Calculated properties

1. YZr4Ru5 [P4/mmm]: HSE06 hybrid DFT calculated Eg 0.0 eV